Calculated properties

tetragonal SnO, nanosheet, 1 monolayer; PBE+D3(BJ); electron affinity: 2.37 eV; vs experimental value: SnO (P4/nmm): electron affinity = 3.8 eV (printed film about 4 nm thick, UPS)
beta-AlLi5O4(010) surface, 12.8 Å slab; r2SCAN meta-GGA; electron affinity: 1.32 eV
ordered In0.4Ga0.4Al0.2P(11-20) surface [R3m], 8.0 Å slab; r2SCAN meta-GGA; electron affinity: 3.98 eV
ordered Mg0.5Zn0.5O(11-20) surface [R-3m], 9.0 Å slab; GGA-PBEsol; electron affinity: 3.74 eV
t-ZrO2(100) surface, 5.4 Å slab; GGA-PBE; electron affinity: 2.30 eV; vs experimental value: ZrO2 (phase not stated): electron affinity = 2.5 eV
ZnHgMgS3(11-20) surface [P3m1], 4.0 Å slab; GGA-PBEsol; electron affinity: 3.59 eV
ordered In0.5Ga0.25Al0.25As(010) surface [Cm], 4.2 Å slab; GGA-PBE; electron affinity: 3.41 eV
ordered In0.8Al0.2As(11-20) surface [R3m], 8.5 Å slab; PBEsol+D3(BJ); electron affinity: 3.86 eV
LaTaN2F2 [Cmc21], (110) surface, 3.7 Å film; GGA-PBE; electron affinity: 2.89 eV
stishovite (SiO2), (110) face, 5.9 Å slab; HSE06@PBE; electron affinity: 3.25 eV; vs experimental value: SiO2 (amorphous): electron affinity = 0.9 eV (298 K)
BiSbSeTe2 [R3m], nanosheet, 2-layer; r2SCAN+rVV10 (remark: doubtful); electron affinity: 4.54 eV
GaTlTe2(100) surface [I4/mcm], 8.4 Å slab; GGA-PBEsol; electron affinity: 4.58 eV
BiSb3Se3Te3 [Pm], sheet, 2 layers; HSE06@PBE (remark: doubtful); electron affinity: 4.13 eV
ordered MoSe1.75S0.25 [R3m], nanosheet, 1 monolayer; DFT-LDA (remark: doubtful); electron affinity: 4.27 eV
InBPAs(11-20) surface [P3m1], 3.7 Å slab; PBEsol+D3(BJ); electron affinity: 4.37 eV
NaH(001) surface [Fm-3m], 21.5 Å slab; HSE06@PBE; electron affinity: 0.82 eV
HgTe [F-43m], (110) surface, 9.4 Å film; HSE06 hybrid DFT; electron affinity: 4.19 eV; vs experimental value: HgTe (F-43m): electron affinity = 5.5 eV
ordered W0.5Mo0.5O2 [Cm], nanosheet, 2-layer; GGA-PBE; electron affinity: 5.49 eV
tetragonal TlSe(101) surface, 5.4 Å slab; PBE0@PBE; electron affinity: 3.96 eV
BiMnSbTe4 [R3m], nanosheet, 2-layer; DFT-LDA (remark: doubtful); electron affinity: 4.19 eV
In2TeSe [Cm], sheet, 1 layer; vdW-DF-cx (remark: doubtful); electron affinity: 4.03 eV
PtPBr [P3m1], nanosheet, 3-layer; DFT-LDA (remark: doubtful); electron affinity: 4.84 eV
ordered Zr0.5Ti0.5PCl [Pm], nanosheet, 1 monolayer; r2SCAN+rVV10 (remark: doubtful); electron affinity: 4.83 eV
MoSeTe [P-3m1], nanosheet, 3-layer; PBE+SOC (remark: doubtful); electron affinity: 3.67 eV
HfO2(100) surface [P4_2/nmc], 5.3 Å slab; GGA-PBE; electron affinity: 2.08 eV; vs experimental value: HfO2 (phase not stated): electron affinity = 2.5 eV
ordered Ge0.5Si0.5O2(001) surface [P-42_1m], 16.7 Å slab; GGA-PBEsol; electron affinity: 5.33 eV
CaPbH4(100) surface [Pmn2_1], 7.2 Å slab; GGA-PBEsol; electron affinity: 3.24 eV
Ga3AsSb2(100) surface [I-4m2], 6.3 Å slab; PBEsol+D3(BJ); electron affinity: 4.55 eV
ordered GaTe0.5Se0.5 [R3m], nanosheet, 4-layer; DFT-LDA (remark: doubtful); electron affinity: 4.20 eV
ordered In0.4Ga0.6P(100) surface [Imm2], 4.0 Å slab; PBE0@PBE; electron affinity: 3.15 eV
ordered AlP0.5Sb0.5(11-20) surface [R3m], 6.2 Å slab; HSE06 hybrid DFT; electron affinity: 4.96 eV
CdGeI4 [Pm], nanosheet, 1 monolayer; vdW-DF-C09; electron affinity: 3.95 eV